We ran PW91 on the (001) face of eta-AuSn4 [Ccce, #68] (13.1 Å thick film) and found that its electronic density of states near the Fermi level (within about 0.2 eV) is 0.524 states/eV per atom.

When ordered Hg0.5Zn0.5Se [P3m1, #156] is calculated with PET-OMat-S (machine-learned potential), the lowest optical phonon frequency at Γ (imaginary shown as negative) is 33.06 cm⁻¹.

When In_Al in B1 AlN (1 out of 27) is calculated with WC, the computed max. energy gap near E_F is 4.305 eV and the computed ε(lowest unoccupied) − ε(highest occupied) is 4.305 eV. Experimentally, undoped AlN (adamantine, P63mc) has a band gap of 6.2 eV (300 K).

When the (010) face of TiSi [Cmmm, #65] (10.5 Å thick film) is calculated with DFT-PBE, the specific surface energy is 1.15 J m⁻².

When AuGa [Pnma, #62] is calculated with DFT-PBEsol, the electronic density of states near the Fermi level (within about 0.2 eV) is 0.254 states/eV per atom.

When a neutral Ge vacancy (next to 4 Ge) in SiGe [P3m1] (24-atom cell) is calculated with DFT-PBE (remark: doubtful), the net μ_spin per cell is 0.222 μB and the largest local magnetic moment (spin contribution) is 0.040 μB.

We ran DFT (LDA) on the (100) surface of WMo [Cmmm] (7.9 Å film) and found that its work function Φ is 3.84 eV.

When MnFePtNi9 [P4mm, #99] is calculated with MACE-MPA-0 (machine-learned potential), the arithmetic mean of the Voigt and Reuss shear moduli is 96.47 GPa, the polycrystalline Young's modulus (Hill) is 249.7 GPa, the maximum zone-centre phonon frequency ω_max of the modelled cell is 257.8 cm⁻¹ and the energy relative to the composition-weighted average of Fe2PtNi9 and Mn2PtNi9 in their P4/mmm forms is -1.440 meV atom⁻¹.

When ZnSiBi2 [I-42d, #122] is calculated with SevenNet-0 (machine-learned potential), the atomic volume is 31.5 Å³ per atom.

We ran PBE+D3(BJ) on Cs2Au2I3Br3 [Fmm2, #42] (remark: doubtful: it includes the strain energy of another functional's geometry) and found that its energy relative to the composition-weighted average of CsAuBr3 and CsAuI3 in their I4/mmm forms is -1.236 meV atom⁻¹.

When SnGeSi [P3m1, #156] is calculated with DFT-PBEsol, the computed band-gap energy is 0.00 eV.

We ran DFT (LDA) on Sb_Ge in ordered Sn0.125Ge0.125Si0.75 [P-42m, #111] (1 out of 4) and found that its substitution energy E_sub is 0.84 eV.